DFT results

Formula, Case, Functional, Remark, Result
amorphous ternary oxide containing indium and zinc in a mole ratio of 1 to 3, "O atom (bonded to 3 Zn; 3.12 Å from the defect) at interstitial H (charge -1; as a hydroxyl; nearest metals In at 2.5 Å, Zn at 2.5 Å, Zn at 2.6 Å, Zn at 2.6 Å and Zn at 2.7 Å)", HSE06 on r2SCAN geometries, "such values missed their lab check; a learned potential made the glass; it may ionize in a larger cell; metals trap two of the electrons, and in HSE06 such forms are almost never as stable as charge +1; includes a lasting rearrangement of the glass", ¹⁷O quadrupole coupling constant (C_Q) 3.60 MHz
"In-Ga-Zn oxide (amorphous, 2:3:1 metal atomic ratio)", "O atom (bonded to 2 In and 2 Ga at 1.95 to 2.30 Å), defect-free quenched configuration #8", r2SCAN with semicore states, such values missed their lab check; a learned potential made the glass, ¹⁷O quadrupole coupling constant (C_Q) 2.37 MHz
low-density amorphous InGaZnO4 (5.24 g/cm³), "O atom (bonded to 3 In and 1 Zn; 3.14 Å from the defect) at an O vacancy holding one H (charge -1; as H on metal; the missing O was bonded to 2 In and 1 Zn; nearest metals In at 1.5 Å, In at 1.8 Å, Zn at 2.1 Å, Ga at 3.3 Å and Zn at 3.5 Å)", r2SCAN, "such values missed their lab check; a learned potential made the glass; it may ionize in a larger cell; metals trap two of the electrons, and in HSE06 such forms are almost never as stable as charge +1", ¹⁷O quadrupole coupling constant (C_Q) 2.42 MHz; asymmetry parameter η of the electric field gradient tensor 0.76
amorphous ternary oxide containing gallium and zinc in a mole ratio of 1 to 2, "O atom (bonded to 1 Ga and 2 Zn; 1.71 Å from the defect) at interstitial H (charge -1; as a hydroxyl; nearest metals Zn at 2.4 Å, Zn at 2.4 Å, Zn at 2.4 Å, Zn at 2.7 Å and Ga at 2.9 Å)", r2SCAN, "such values missed their lab check; a learned potential made the glass; it may ionize in a larger cell; metals trap two of the electrons, and in HSE06 such forms are almost never as stable as charge +1; includes a lasting rearrangement of the glass", ¹⁷O quadrupole coupling constant (C_Q) 3.18 MHz; asymmetry parameter η of the electric field gradient tensor 0.35
amorphous ternary oxide containing gallium and zinc in a mole ratio of 5 to 1, "O atom (bonded to 3 Ga; 3.30 Å from the defect) at an O vacancy (charge +2; the missing O was bonded to 3 Ga; nearest metals Ga at 1.8 Å, Ga at 2.0 Å, Ga at 2.4 Å, Ga at 3.2 Å and Ga at 3.2 Å)", HSE06 on r2SCAN geometries, such values missed their lab check; a learned potential made the glass, ¹⁷O quadrupole coupling constant (C_Q) 5.90 MHz
"In-Ga-Zn oxide (amorphous, 1:4:1 metal atomic ratio)", "O atom (bonded to 3 Ga; 3.45 Å from the defect) at interstitial H (charge -1; as a hydroxyl; nearest metals Ga at 2.4 Å, Ga at 2.6 Å, Zn at 2.7 Å, Ga at 2.8 Å and In at 3.0 Å)", HSE06 on r2SCAN geometries, "such values missed their lab check; a learned potential made the glass; it may ionize in a larger cell; metals trap two of the electrons, and in HSE06 such forms are almost never as stable as charge +1", ¹⁷O quadrupole coupling constant (C_Q) 5.38 MHz
amorphous ternary oxide containing indium and zinc in a mole ratio of 1 to 5, "O atom (bonded to 1 In and 3 Zn; 2.90 Å from the defect) at an O vacancy holding one H (charge -1; as H on metal; the missing O was bonded to 4 Zn; nearest metals Zn at 1.9 Å, Zn at 1.9 Å, Zn at 2.0 Å, Zn at 2.5 Å and In at 3.0 Å)", r2SCAN, "such values missed their lab check; a learned potential made the glass; it may ionize in a larger cell; metals trap two of the electrons, and in HSE06 such forms are almost never as stable as charge +1", ¹⁷O quadrupole coupling constant (C_Q) 3.29 MHz; asymmetry parameter η of the electric field gradient tensor 0.28
amorphous ternary oxide containing indium and zinc in a mole ratio of 2 to 1, "O atom (bonded to 2 In and 2 Zn; 1.83 Å from the defect) at interstitial H (charge +1; as a hydroxyl; nearest metals In at 2.6 Å, In at 2.6 Å, In at 2.7 Å, Zn at 2.8 Å and Zn at 2.9 Å)", LAK on r2SCAN geometries, such values missed their lab check; a learned potential made the glass, ¹⁷O quadrupole coupling constant (C_Q) -1.65 MHz
"In-Ga-Zn oxide (amorphous, 3:2:1 metal atomic ratio)", "O atom (bonded to 2 In and 1 Ga at 1.83 to 2.13 Å) (the higher in coupling of 2 such), defect-free quenched configuration #5", r2SCAN with semicore states, such values missed their lab check; a learned potential made the glass, ¹⁷O quadrupole coupling constant (C_Q) 5.85 MHz
amorphous Ga-Zn oxide (Ga:Zn = 2:1), "O atom (bonded to 3 Ga; 3.16 Å from the defect) at interstitial H (charge -1; as a hydroxyl; nearest metals Ga at 2.5 Å, Zn at 2.6 Å, Ga at 2.7 Å, Zn at 2.7 Å and Zn at 2.9 Å)", LAK on r2SCAN geometries, such values missed their lab check; a learned potential made the glass; metals trap two of the electrons; includes a lasting rearrangement of the glass, ¹⁷O quadrupole coupling constant (C_Q) 5.32 MHz
amorphous In-Zn oxide (In:Zn = 5:1), "O atom (bonded to 3 In at 2.03 to 2.16 Å), defect-free, quenched sample 5", LAK on r2SCAN geometries, such values missed their lab check; a learned potential made the glass, ¹⁷O quadrupole coupling constant (C_Q) 4.10 MHz
amorphous ternary oxide containing indium and gallium in a mole ratio of 1 to 5, "O atom (bonded to 3 Ga; 3.61 Å from the defect) at interstitial H (charge -1; as H on metal; nearest metals Ga at 1.7 Å, Ga at 1.8 Å, Ga at 2.7 Å, Ga at 3.2 Å and Ga at 3.2 Å)", r2SCAN, such values missed their lab check; a learned potential made the glass; usually not the lowest form at this charge, ¹⁷O quadrupole coupling constant (C_Q) 5.13 MHz; asymmetry parameter η of the electric field gradient tensor 0.24
amorphous ternary oxide containing indium and gallium in a mole ratio of 1 to 2, "O atom (of a hydroxyl; neighbours Ga at 1.86 Å (which has 4 O), In at 2.26 Å (5 O); H at 0.986 Å; 0.99 Å from the defect) at interstitial H (charge -1; as a hydroxyl; nearest metals Ga at 2.4 Å, In at 2.7 Å, Ga at 2.8 Å, Ga at 3.1 Å and Ga at 3.2 Å)", r2SCAN, "such values missed their lab check; a learned potential made the glass; metals trap two of the electrons, and in HSE06 such forms are almost never as stable as charge +1; includes a lasting rearrangement of the glass", ¹⁷O quadrupole coupling constant (C_Q) 6.54 MHz; asymmetry parameter η of the electric field gradient tensor 0.67
"In-Ga-Zn oxide (amorphous, 5:1:3 metal atomic ratio)", "O atom (bonded to 3 In and 1 Zn at 2.01 to 2.36 Å), defect-free quenched configuration #6", r2SCAN with semicore states, such values missed their lab check; a learned potential made the glass, ¹⁷O quadrupole coupling constant (C_Q) -2.88 MHz
amorphous ternary oxide containing gallium and zinc in a mole ratio of 1 to 1, "O atom (bonded to 1 Ga and 3 Zn; 3.03 Å from the defect) at an O vacancy (charge +2; the missing O was bonded to 2 Ga and 2 Zn; nearest metals Ga at 2.2 Å, Zn at 2.4 Å, Zn at 2.5 Å, Ga at 2.6 Å and Ga at 3.2 Å)", LAK on r2SCAN geometries, such values missed their lab check; a learned potential made the glass, ¹⁷O quadrupole coupling constant (C_Q) 1.91 MHz
amorphous Ga2O3, "O atom (bonded to 3 Ga; 3.06 Å from the defect) at interstitial H (charge -1; as H on metal; nearest metals Ga at 1.6 Å, Ga at 1.9 Å, Ga at 2.9 Å, Ga at 3.0 Å and Ga at 3.4 Å)", r2SCAN, such values missed their lab check; a learned potential made the glass; usually not the lowest form at this charge; includes a lasting rearrangement of the glass, ¹⁷O quadrupole coupling constant (C_Q) 5.80 MHz; asymmetry parameter η of the electric field gradient tensor 0.42
amorphous ternary oxide containing indium and gallium in a mole ratio of 2 to 1, "O atom (bonded to 4 In; 2.94 Å from the defect) at an O vacancy holding one H (charge +1; as H on metal; the missing O was bonded to 4 In; nearest metals In at 2.0 Å, In at 2.2 Å, In at 2.3 Å, In at 2.6 Å and In at 3.6 Å)", HSE06 on r2SCAN geometries, such values missed their lab check; a learned potential made the glass, ¹⁷O quadrupole coupling constant (C_Q) -1.91 MHz
"In-Ga-Zn oxide (amorphous, 1:2:1 metal atomic ratio)", "O atom (bonded to 2 Ga and 1 Zn at 1.83 to 1.95 Å), defect-free quenched configuration #8", r2SCAN with semicore states, such values missed their lab check; a learned potential made the glass, ¹⁷O quadrupole coupling constant (C_Q) 4.84 MHz
"In-Ga-Zn oxide (amorphous, 1:3:2 metal atomic ratio)", "O atom (neighbours Ga at 1.91 Å (which has 4 O), Zn at 1.96 Å (4 O), Zn at 2.11 Å (4 O), In at 2.20 Å (5 O); 2.18 Å from the defect) at an O vacancy (charge +2; the missing O was bonded to 3 Ga and 1 Zn; nearest metals Ga at 2.1 Å, Ga at 2.3 Å, Ga at 2.3 Å, Zn at 2.4 Å and Ga at 3.0 Å)", LAK on r2SCAN geometries, such values missed their lab check; a learned potential made the glass, ¹⁷O quadrupole coupling constant (C_Q) -2.39 MHz; asymmetry parameter η of the electric field gradient tensor 0.69
amorphous ternary oxide containing indium and gallium in a mole ratio of 1 to 1, "O atom (bonded to 2 In and 1 Ga; 3.51 Å from the defect) at interstitial H (charge -1; as H on metal; nearest metals In at 1.8 Å, In at 2.2 Å, In at 2.5 Å, Ga at 3.0 Å and Ga at 3.2 Å)", r2SCAN, such values missed their lab check; a learned potential made the glass; usually not the lowest form at this charge, ¹⁷O quadrupole coupling constant (C_Q) 4.59 MHz; asymmetry parameter η of the electric field gradient tensor 0.66
"In-Ga-Zn oxide (amorphous, 2:1:2 metal atomic ratio)", "O atom (bonded to 1 In and 3 Zn at 1.95 to 2.22 Å), defect-free quenched configuration #5", LAK on r2SCAN geometries, such values missed their lab check; a learned potential made the glass, ¹⁷O quadrupole coupling constant (C_Q) -1.34 MHz
amorphous ternary oxide containing gallium and zinc in a mole ratio of 1 to 5, "O atom (bonded to 1 Ga and 3 Zn; 3.79 Å from the defect) at an O vacancy holding one H (charge +1; as H on metal; the missing O was bonded to 1 Ga and 3 Zn; nearest metals Ga at 1.8 Å, Zn at 2.1 Å, Zn at 2.6 Å, Zn at 2.8 Å and Ga at 3.2 Å)", LAK on r2SCAN geometries, such values missed their lab check; a learned potential made the glass, ¹⁷O quadrupole coupling constant (C_Q) -2.81 MHz